First-principles data

Ta-Fe-Ru compound Ta<sub>4</sub>FeRu<sub>3</sub> (#139); r²SCAN; reflectivity for light of wavelength 450 nm: 54 %; reflectivity for light of wavelength 550 nm: 53 %; reflectivity for light of wavelength 633 nm: 50 %; reflectivity for light of wavelength 650 nm: 50 %
Sr-Ni-Pt-Zn compound Sr<sub>2</sub>NiPtZn<sub>6</sub> (#225); r²SCAN; reflectivity for light of wavelength 450 nm: 48 %; reflectivity for light of wavelength 550 nm: 38 %; reflectivity for light of wavelength 633 nm: 42 %; reflectivity for light of wavelength 650 nm: 41 %
Sc-Pd-Al compound Sc<sub>6</sub>Pd<sub>5</sub>Al (#65); r²SCAN; reflectivity for light of wavelength 450 nm: 30 %; reflectivity for light of wavelength 550 nm: 39 %; reflectivity for light of wavelength 633 nm: 51 %; reflectivity for light of wavelength 650 nm: 53 %
Sr-Mg-Ga compound SrMg<sub>9</sub>Ga<sub>3</sub> (#12); r²SCAN; reflectivity for light of wavelength 450 nm: 77 %; reflectivity for light of wavelength 550 nm: 77 %; reflectivity for light of wavelength 633 nm: 78 %; reflectivity for light of wavelength 650 nm: 78 %
nickel tin phosphide (Ni<sub>7</sub>SnP<sub>2</sub>) (#139); r²SCAN; reflectivity for light of wavelength 450 nm: 50 %; reflectivity for light of wavelength 550 nm: 54 %; reflectivity for light of wavelength 633 nm: 57 %; reflectivity for light of wavelength 650 nm: 58 %
Hf6Al2N (Fm-3m); r²SCAN; reflectivity for light of wavelength 450 nm: 51 %; reflectivity for light of wavelength 550 nm: 45 %; reflectivity for light of wavelength 633 nm: 54 %; reflectivity for light of wavelength 650 nm: 54 %
YIr2GaSi (P4/nmm); r²SCAN; reflectivity for light of wavelength 450 nm: 53 %; reflectivity for light of wavelength 550 nm: 44 %; reflectivity for light of wavelength 633 nm: 53 %; reflectivity for light of wavelength 650 nm: 54 %
La-Au compound La<sub>4</sub>Au (#139); r²SCAN; reflectivity for light of wavelength 450 nm: 66 %; reflectivity for light of wavelength 550 nm: 62 %; reflectivity for light of wavelength 633 nm: 61 %; reflectivity for light of wavelength 650 nm: 61 %
Ca2Ga2Al5 (P4/mmm); r²SCAN; reflectivity for light of wavelength 450 nm: 69 %; reflectivity for light of wavelength 550 nm: 70 %; reflectivity for light of wavelength 633 nm: 66 %; reflectivity for light of wavelength 650 nm: 66 %
Sr-Pd-Zn compound Sr<sub>2</sub>PdZn<sub>3</sub> (#69); r²SCAN; reflectivity for light of wavelength 450 nm: 64 %; reflectivity for light of wavelength 550 nm: 65 %; reflectivity for light of wavelength 633 nm: 64 %; reflectivity for light of wavelength 650 nm: 64 %
molybdenum carbide (Mo<sub>3</sub>C<sub>2</sub>) (#167); r²SCAN; reflectivity for light of wavelength 450 nm: 55 %; reflectivity for light of wavelength 550 nm: 59 %; reflectivity for light of wavelength 633 nm: 60 %; reflectivity for light of wavelength 650 nm: 60 %
lanthanum rhodium platinum phosphide (LaRhPtP) (#129); r²SCAN; reflectivity for light of wavelength 450 nm: 40 %; reflectivity for light of wavelength 550 nm: 38 %; reflectivity for light of wavelength 633 nm: 39 %; reflectivity for light of wavelength 650 nm: 40 %
Sb (Im-3m); r2SCAN+rVV10; reflectivity for light of wavelength 450 nm: 86 %; reflectivity for light of wavelength 550 nm: 84 %; reflectivity for light of wavelength 633 nm: 85 %; reflectivity for light of wavelength 650 nm: 85 %
barium palladium germanide (BaPdGe<sub>3</sub>) (#63); r²SCAN; reflectivity for light of wavelength 450 nm: 52 %; reflectivity for light of wavelength 550 nm: 53 %; reflectivity for light of wavelength 633 nm: 54 %; reflectivity for light of wavelength 650 nm: 55 %
La-Pd-In compound LaPd<sub>4</sub>In<sub>8</sub> (#139); r²SCAN; reflectivity for light of wavelength 450 nm: 54 %; reflectivity for light of wavelength 550 nm: 60 %; reflectivity for light of wavelength 633 nm: 60 %; reflectivity for light of wavelength 650 nm: 62 %
La-Ir compound La<sub>2</sub>Ir (#62); r²SCAN; reflectivity for light of wavelength 450 nm: 37 %; reflectivity for light of wavelength 550 nm: 39 %; reflectivity for light of wavelength 633 nm: 55 %; reflectivity for light of wavelength 650 nm: 56 %
V2MoB2 (P4/mbm); r²SCAN; reflectivity for light of wavelength 450 nm: 55 %; reflectivity for light of wavelength 550 nm: 55 %; reflectivity for light of wavelength 633 nm: 53 %; reflectivity for light of wavelength 650 nm: 53 %
ordered Hf<sub>0.5</sub>Ti<sub>0.5</sub>Mo<sub>2</sub> (#216); r²SCAN; reflectivity for light of wavelength 450 nm: 59 %; reflectivity for light of wavelength 550 nm: 64 %; reflectivity for light of wavelength 633 nm: 64 %; reflectivity for light of wavelength 650 nm: 64 %
calcium yttrium sulfide (CaY<sub>2</sub>S<sub>3</sub>) (#71); r²SCAN; reflectivity for light of wavelength 450 nm: 4 %; reflectivity for light of wavelength 550 nm: 53 %; reflectivity for light of wavelength 633 nm: 77 %; reflectivity for light of wavelength 650 nm: 79 %
Ca-Zn-Ga-Sn compound Ca<sub>2</sub>Zn<sub>4</sub>Ga<sub>3</sub>Sn (#115); r²SCAN; reflectivity for light of wavelength 450 nm: 57 %; reflectivity for light of wavelength 550 nm: 58 %; reflectivity for light of wavelength 633 nm: 57 %; reflectivity for light of wavelength 650 nm: 58 %
Ti-Fe-Zn compound Ti<sub>5</sub>FeZn<sub>4</sub> (#123); r²SCAN; reflectivity for light of wavelength 450 nm: 49 %; reflectivity for light of wavelength 550 nm: 53 %; reflectivity for light of wavelength 633 nm: 55 %; reflectivity for light of wavelength 650 nm: 55 %
In-Sn-Bi compound InSn<sub>2</sub>Bi (#139); r2SCAN+rVV10; reflectivity for light of wavelength 450 nm: 88 %; reflectivity for light of wavelength 550 nm: 88 %; reflectivity for light of wavelength 633 nm: 88 %; reflectivity for light of wavelength 650 nm: 88 %
ordered CoGa<sub>0.5</sub>Al<sub>0.5</sub> (#225); r²SCAN; reflectivity for light of wavelength 450 nm: 41 %; reflectivity for light of wavelength 550 nm: 52 %; reflectivity for light of wavelength 633 nm: 55 %; reflectivity for light of wavelength 650 nm: 55 %
Tb-Ni-Al compound TbNiAl<sub>2</sub> (#63); r²SCAN; reflectivity for light of wavelength 450 nm: 50 %; reflectivity for light of wavelength 550 nm: 54 %; reflectivity for light of wavelength 633 nm: 54 %; reflectivity for light of wavelength 650 nm: 55 %
ordered AgGa<sub>0.5</sub>Al<sub>1.5</sub> (#194); r²SCAN; reflectivity for light of wavelength 450 nm: 79 %; reflectivity for light of wavelength 550 nm: 83 %; reflectivity for light of wavelength 633 nm: 84 %; reflectivity for light of wavelength 650 nm: 84 %
BaAgSn3 (I4mm); r²SCAN; reflectivity for light of wavelength 450 nm: 56 %; reflectivity for light of wavelength 550 nm: 57 %; reflectivity for light of wavelength 633 nm: 57 %; reflectivity for light of wavelength 650 nm: 57 %
Y-Nb-Ni compound Y<sub>2</sub>NbNi<sub>9</sub> (#123); r²SCAN; reflectivity for light of wavelength 450 nm: 62 %; reflectivity for light of wavelength 550 nm: 60 %; reflectivity for light of wavelength 633 nm: 62 %; reflectivity for light of wavelength 650 nm: 62 %
nickel germanide (NiGe<sub>4</sub>) (#123); r2SCAN+rVV10; reflectivity for light of wavelength 450 nm: 63 %; reflectivity for light of wavelength 550 nm: 68 %; reflectivity for light of wavelength 633 nm: 65 %; reflectivity for light of wavelength 650 nm: 66 %
La-Mg-Cu-Ga compound LaMgCuGa (#216); r²SCAN; reflectivity for light of wavelength 450 nm: 50 %; reflectivity for light of wavelength 550 nm: 57 %; reflectivity for light of wavelength 633 nm: 63 %; reflectivity for light of wavelength 650 nm: 64 %
gadolinium zinc oxide (Gd<sub>3</sub>ZnO) (#221); r²SCAN; reflectivity for light of wavelength 450 nm: 44 %; reflectivity for light of wavelength 550 nm: 50 %; reflectivity for light of wavelength 633 nm: 52 %; reflectivity for light of wavelength 650 nm: 52 %
lanthanum nickel silicide (La<sub>3</sub>Ni<sub>2</sub>Si<sub>4</sub>) (#12); r²SCAN; reflectivity for light of wavelength 450 nm: 44 %; reflectivity for light of wavelength 550 nm: 49 %; reflectivity for light of wavelength 633 nm: 48 %; reflectivity for light of wavelength 650 nm: 48 %
Ca-Mg compound Ca<sub>5</sub>Mg (#123); r²SCAN; reflectivity for light of wavelength 450 nm: 58 %; reflectivity for light of wavelength 550 nm: 73 %; reflectivity for light of wavelength 633 nm: 77 %; reflectivity for light of wavelength 650 nm: 77 %